[PBE0-D3(BJ)//ωB97X-D3(BJ)] gas-phase dissociation Ni(OH)(acac) → Ni(acac) + OH, acac: acetylacetonato (remark: not checked against measurements): bond dissociation energy at 0 K = 3.52 eV
[PBEsol with a finer k-mesh on r2SCAN+rVV10 geometries] (001)-oriented SrRuO3/P4mm-PbTiO3/SrRuO3 heterostructure with SrO-terminated electrodes under short-circuit boundary conditions, 17 cation planes thick, ending in TiO2, cubic perovskite SrRuO3 strained to fit the film, abrupt single-domain model, with Sn in place of all the outermost cations at its top interface, at the top electrode (remark: the same calculation in r2SCAN+rVV10 missed its lab check; sensitive to spin; a band edge is near the Fermi level in r2SCAN+rVV10, so carriers may spill into the film; carriers spilled into the film in r2SCAN+rVV10, so barriers and fields reflect a pinned band edge, not the interface; includes any change in the interface's bonding): change in the electron barrier on polarization switching (pointing away from the electrode minus toward it) = 1.10 eV
[PBEsol] Al at the Σ3 (112)[1-10] symmetric tilt grain boundary in fcc Cu, 1.6 solute atoms per nm² (remark: the same calculation in r2SCAN missed its lab check): segregation energy from its most stable site in bulk Cu (negative if bound) (most stable site) = -0.11 eV
[PBE0-D3(BJ) on r2SCAN+rVV10 geometries] Hf2Si2O5N2 in the amorphous state, reaction Hf-N + NH3 → Hf-NH2 + H-N of one molecule with one Hf-N bond, at one 2 Å bond picked as typical, with the attacked Hf bonded to 5 O and 1 N, and the leaving N to 2 Si and 1 Hf at angles of 100° and 139° to the bond (remark: not checked against measurements; a learned potential made the glass; other bonds change too; the search is unsure in glasses with a metal): energy of the molecule beside the bond before it reacts (relative to the free gas and the empty glass) = 0.23 eV
[RPBE//rev-vdW-DF2] atomic Br adsorbed on Mo(110) precovered with 8.9 C per nm², 1.12 nm² cell (remark: the same calculation in rev-vdW-DF2 missed its lab check on clean surfaces; the surface itself rearranges; the layer rearranges into a lower form than its reference; the layer has a lower arrangement that the search missed; may include a further rebuilding of the surface): adsorption energy (negative if bound) = -3.53 eV, change in adsorption energy from the clean surface (positive if weaker) = -0.08 eV
[ωB97X-D3(BJ)] product complex (PC) for the ligand exchange Rh(CH2CHCH2)3(g) + AlCl3(g) → Rh(CH2CHCH2)2Cl(g) + Al(CH2CHCH2)Cl2(g), singlet: Al-C distance (bond that the reaction forms) = 1.95 Å, Al-C Mayer bond order (bond that the reaction forms) = 1.09
[r2SCAN+rVV10] one Mn atom on free-standing pristine monolayer h-BN, at the transition state for passing through: distance from the sheet's mid-plane = 0.31 Å, Bader charge of Mn = 1.23 e, Hirshfeld moment of Mn = 2.83 μB, net spin moment = 3 μB, shortest Mn-N distance = 1.78 Å, shortest Mn-B distance = 2.09 Å
[DLPNO-CCSD(T)/CBS//B3LYP-D4 plus ωB97M-V/SMD solvation] aqueous OH⁻ etch step that breaks the In-N bond of [In(OH)3-NH2]⁻ (model cluster for InN in caustic solution), 3 further explicit waters, etchant at 1 mol/L, hydrolysis (remark: this method missed its lab check; continuum solvation is poor at so high a charge; includes the metal's uptake of water; the metal may hold too few waters): Gibbs energy of the reactant complex relative to the separated reactants (25 °C) = -27.2 kJ/mol, Gibbs energy of the transition state relative to the separated reactants (In-N breaks, 25 °C) = -7.1 kJ/mol, Gibbs energy of the product complex relative to the separated reactants (25 °C) = -20.9 kJ/mol
[ωB97M-V//ωB97X-D3(BJ)] the gas-phase dissociation CFCl3⁻ (much stretched) → CFCl2 + Cl⁻ (remark: not checked against measurements): dissociation energy at 0 K = 0.48 eV
[r2SCAN+rVV10] anatase TiO2:Lu,H (1 Lu replacing Ti, 1 interstitial H, 8-formula-unit cell), lowest arrangement found, stress-free, space group Cm, the ideal anatase cell's axes a ≤ b (remark: not checked against measurements; the cell is polar, so this may be a frozen ferroelectric's response; includes local shifts around the defects): ionic polarization from formal charges = 4.4 μC/cm²
[RPBE] interstitial N at the asymmetric 70° grain boundary (10 -6 -4 1)/(8 -6 -2 -9) in hcp Ru, site ranked 92 of 130 from the most stable by a learned potential, 0.99 solute atoms per nm² (remark: not checked against measurements): segregation energy from its most stable site in bulk Ru (negative if bound) = -0.45 eV
[optB88-vdW//rev-vdW-DF2] Ru(chd)(CO)3 adsorbed on Ru/Si-terminated CsCl-type RuSi(110), chd: 1,3-cyclohexadiene (remark: the same calculation in rev-vdW-DF2 missed its lab check on binding energies): harmonic free energy of adsorption at 10 Pa (200 °C) = 0.60 eV, harmonic free energy of adsorption at 10 Pa (300 °C) = 0.88 eV, harmonic free energy of adsorption at 10 Pa (400 °C) = 1.15 eV
[r2SCAN with semicore states] amorphous InGaZnO4 of low density (5.24 g/cm³), In atom (bonded to 5 O at 2.02 to 2.38 Å), defect-free, quenched sample 3 (remark: such values missed their lab check, which had only other elements; a learned potential made the glass): quadrupole coupling C_Q of ¹¹⁵In = -390 MHz
[scalar-relativistic r2SCAN] an isolated pair of neutral K and Hf atoms, lowest electronic state found, relative to the separate atoms (remark: not checked against measurements; lacks spin-orbit coupling, which matters here): interaction energy (1 Å apart) = 142.8 eV, interaction energy (1.1 Å apart) = 93.95 eV, interaction energy (1.2 Å apart) = 63.23 eV, interaction energy (1.3 Å apart) = 43.20 eV, interaction energy (1.4 Å apart) = 29.78 eV, interaction energy (1.5 Å apart) = 20.47 eV
[LC-ωPBE-D3(BJ)/SMD//B3LYP-D4] the aqueous cleavage of the Si-O bond of Si(OH)-O at a corner of the cage Si4O6, whose other corners bear H (a cluster model of SiO2) by water, 3 further explicit waters, in pure water, an alternative to the lowest path found, associative path (remark: this method missed its lab check): Gibbs energy barrier at 25 °C (largest rise from the reactants or any minimum reached first) = 66.8 kJ/mol
[ωB97X-D3(BJ)] gas-phase reaction Si(CH3)2(N(CH3)2)2 + Si(NH2)(OSiH3)3 → Si(CH3)2(N(CH3)2)(NHSi(OSiH3)3) + HN(CH3)2, second reactant: a molecular model of an amino group on oxide; surface modeled: silicon oxynitride: reaction entropy at 298 K and 1 bar = -50.9 J/(mol K), zero-point contribution to the reaction enthalpy = 6.9 kJ/mol